Computed values

MACE-MPA-0 (machine-learned potential) gives tetragonal Mo<sub>13</sub>NbTa<sub>2</sub> in P4/mmm a bulk modulus of 305 GPa.